Simulation summary

We ran MS-PBEl on neutral Bi on the Se site (Bi_Se) in ScBiSe (P4/nmm, tetragonal) (24 atoms per supercell) and found that its DOS near E_F (about ±0.4 eV) is 0.459 states/eV per atom.
When Si-site As (As_Si) in EuPt2Si2 (C2/m, monoclinic) (1 out of 12) is calculated with DFT-PBEsol, the ΔE_sub is 0.49 eV.
When the (11-20) Pt2AuCu surface (P63/mmc, hexagonal) (4.1 Å thick film) is calculated with PET-MAD-S 1.6 (machine-learned potential), the surface energy γ is 1.84 J/m^2.
When La3Ni2Au2 (P-1, triclinic) is calculated with DFT-HSE06, the cell volume per atom is 24.1 Å³ per atom.
We ran DFT-PBEsol on Cl-site Br (Br_Cl) (1-fold site) in H4Pb2CuO4Cl2 (P4mm, tetragonal) (1 out of 4) and found that its ΔE_sub is 0.29 eV.
We ran DFT-r2SCAN on ordered In0.2Ga0.8Sb (I-4, tetragonal) and found that its m_e* is 0.02 m_0.
We ran DFT-r2SCAN on Si-site Au (Au_Si) (next to 6 Co and 3 Ti) in TiCoSi (P-62m, hexagonal) (1 out of 9) and found that its DOS near E_F (about ±0.4 eV) is 0.664 states/eV per atom.
When Si-site Be (Be_Si) in Co2AlSi2 (P-3m1, trigonal) (Be doping level: 8.33%) is calculated with vdW-DF3-opt2, the DOS near E_F (about ±0.4 eV) is 0.433 states/eV per atom.
When TlCdAsBr6 (P312, trigonal) is calculated with DFT-PBEsol, the lowest zone-center optical phonon frequency (negative if imaginary) is 22.61 cm-1.
When neutral Pd on the Sc site (Pd_Sc) (14-fold site) in Sc4PdAu2Ga (R-3m, rhombohedral) (32-atom supercell, referenced to the pure elements) is calculated with MACE-MPA-0 (machine-learned potential), the formation enthalpy is 0.29 eV.
When Cu3SbTe2Se2 (C2, monoclinic) is calculated with SG4 (remark: doubtful: it includes the strain energy of another functional's geometry), the ΔE_f is -0.06 eV atom⁻¹.
We ran r2SCAN+rVV10 on a neutral Bi-on-Cu antisite in CuSnBi (F-43m) (24-atom cell) and found that its calculated highest occupied to lowest unoccupied eigenvalue gap is 0.000 eV.
When the (0 0 1) Y2Pt surface (Pnma, orthorhombic) (17.4 Å thick film) is calculated with r2SCAN+D3(BJ)-ATM (remark: doubtful: it includes the strain energy of another functional's geometry), the surface energy γ is 1.18 J/m^2.
We ran DFT (LDA) on a neutral vacant As site (Va_As) in MgAg2AsS4 (I-4, tetragonal) (32 atoms per supercell) and found that its DOS near E_F (about ±0.4 eV) is 0.310 states/eV per atom.
When the (11-20) Ir3Co surface (R-3m, rhombohedral) (5.4 Å thick film) is calculated with DFT-HSE06, the magnetic moment per atom is 0.91 μ_B/atom.
We ran r2SCAN+rVV10 on a neutral Pd vacancy (next to 1 Co and 11 Pd) in CoPd8 (I4/mmm) (27-atom cell) and found that its DOS near E_F (about ±0.4 eV) is 1.069 states/eV per atom, its spin polarization near the Fermi level is -29.61 % and its maximum atom-resolved spin moment is 2.392 Bohr magnetons.